First-principles data

crystal	space group	case	functional	remark	surface energy [J/m²]
Na2CdSiO4(110)	I-42m	-	DFT-r2SCAN	-	0.8
tetragonal Mn2B(110)	-	-	DFT-r2SCAN	-	2.7
Mo3Cr	P4/nmm	(112) surface	DFT-r2SCAN	-	3.1
Sc2BiTe(010)	Pbcm	-	DFT-r2SCAN	-	0.8
Bi2Mg8Te5(421)	C2	-	r2SCAN+rVV10	-	0.5
Fe2O(O2)2	I422	(211) surface	r2SCAN+U	may be polar	0.7
Cu8O11	Fdd2	(310) surface	DFT-r2SCAN	-	1.6
ScTi2N(100)	Cmmm	-	DFT-r2SCAN	-	1.7
In13P11S3(12-30)	P3	-	DFT-r2SCAN	may be polar	0.6
Cr2Mn	P-3m1	(20-21) surface	r2SCAN+rVV10	-	2.0
V2Mn3Ga(01-11)	P-3m1	-	DFT-r2SCAN	-	2.1
ScRe2C2(01-12)	P-3m1	-	DFT-r2SCAN	-	2.1
MnFeB(101)	Cmcm	-	DFT-r2SCAN	-	2.3
CdNiO2	R-3m	(10-14) surface	r2SCAN+U	-	0.8
Bi2FeMoO7(101)	P41	-	r2SCAN+rVV10	may be polar	0.8
K4CdSbP(10-11)	R3m	-	DFT-r2SCAN	-	0.2
ThZr2Fe9(10-14)	R-3m	-	DFT-r2SCAN	-	2.3
Zn11Sn3Ge4Sb2Te10	I-4m2	(001) surface	DFT-PBEsol	-	0.5
Hf4PtAu2Si	Amm2	(210) surface	DFT-r2SCAN	-	1.6
TlAgMoS4	I-4	(100) surface	r2SCAN+rVV10	-	0.2
PtSb4Si4Te11	P1	(001) surface	r2SCAN+rVV10	-	0.1
Ba5Sb4(010)	Cmce	-	r2SCAN+rVV10	-	0.6
MoMn5C3(021)	Cm	-	DFT-r2SCAN	-	2.0
LiSbBr4	P2/m	(111) surface	r2SCAN+rVV10	-	0.2